Simulation summary

Compound; Symmetry; Case; Functional; Remark; Ionization potential [eV]; observed
monoclinic Sb2S3; C2/m, #12; isolated sheet, 1 layer; HSE06@PBE; -; 6.49; -
trigonal Cu2InAlO4 (copper indium aluminum oxide); P-3m1, #164; (10-10) facet, 13.3 Å film; r²SCAN+rVV10; -; 4.88; -
rhombohedral In2O3(0001) surface; -; 12.1 Å film; HSE06@PBE; -; 7.35; In2O3 (Ia-3): ionisation energy 8.15 eV
monoclinic Al4SiO8(001) surface; C2/m, #12; 7.4 Å film; DFT (PBEsol); -; 6.59; -
tetragonal In2WO6 (indium tungsten oxide); P42/mnm, #136; (001) facet, 4.8 Å film; DFT (PBE); -; 5.19; -
pyrite-type ZnS2(001) surface; -; 6.0 Å film; PW91; -; 5.26; -
orthorhombic Si3GeSn2(100) surface; Imm2, #44; 8.2 Å film, hydrogen-capped; DFT (PBEsol); -; 4.49; -
Au2S3; Fdd2; (010) surface, 3.5 Å film; PBE+D4; -; 5.33; -
monoclinic ZrO2; P21/c; (001) surface, 7.8 Å film; DFT (PBEsol); -; 7.17; -
2H-AlCuO2(11-20) surface; -; 4.3 Å film; DFT (PBEsol); -; 4.60; -
Mg3SSe2; I-4m2; (100) surface, 6.2 Å film; r2SCAN meta-GGA; -; 6.12; -
arsenopyrite (FeAsS); -; (010) facet, 5.6 Å film; DFT (PBE); doubtful; 4.96; -
orthorhombic GeSiO4(010) surface; Cmmm, #65; 6.1 Å film; r2SCAN meta-GGA; -; 8.34; -
monoclinic YTaO4 (yttrium tantalum oxide); P21/c, #14; (010) facet, 9.9 Å film; DFT (PBE); -; 7.32; -
monoclinic LiSbS2(001) surface; C2/c, #15; 8.2 Å film; PBE+D3(BJ); -; 4.33; -
quartz-type GeO2(0001) surface; -; 9.5 Å film; HSE06@PBE; -; 9.55; -
monoclinic In2Ge2O7(110) surface; -; 5.3 Å film; HSE06@PBE; -; 8.81; -
rhombohedral GaInSSe; R3m, #160; isolated sheet, 4 layers; PBE+D3; doubtful; 4.55; -
InGaAlP3; Imm2; (010) surface, 6.0 Å film; optB88-vdW; -; 5.42; -
rhombohedral GaInNAs(11-20) surface; R3m, #160; 7.6 Å film; DFT (PBE); -; 5.03; -
orthorhombic HfO2 (hafnium oxide); P21212, #18; (010) facet, 10.3 Å film; HSE06@PBE; -; 5.45; -
BaSrCl4; P4/mmm; (101) surface, 12.3 Å film; r2SCAN meta-GGA; -; 7.44; -
MoSe2; -; sheet; WC; -; 5.45; -
cubic Si(001) surface; Ia-3, #206; 6.7 Å film, hydrogen-capped; DFT-LDA; -; 4.33; -
MgSnI6; -; sheet; PBE+D3; -; 6.40; -
InAlN2; Pmc21; (010) surface, 11.5 Å film; DFT (PBE); -; 5.17; -
orthorhombic ZnCdSSe(010) surface; Pmc21, #26; 7.0 Å film; HSE06@PBE; -; 6.41; -
monoclinic Sc3InN4 (scandium indium nitride); P21/m, #11; (010) facet, 4.9 Å film; DFT (PBE); -; 3.69; -
alpha-SnO; P4/nmm, #129; isolated sheet, 3 layers; DFT-LDA; -; 4.31; SnO (P4/nmm): ionisation energy 4.65 eV (film, p-type, measured in air, photoelectron spectroscopy in air)
orthorhombic CaI2 (calcium iodide); Pnnm, #58; (001) facet, 9.1 Å film; HSE06@PBE; -; 6.89; -
HfSiO4; Cmmm; (010) surface, 9.8 Å film; DFT (PBEsol); -; 6.83; -
monoclinic Li3AlGa2S6 (lithium aluminum gallium sulfide); C2, #5; isolated sheet, 3 layers; HSE06@PBE; -; 7.37; -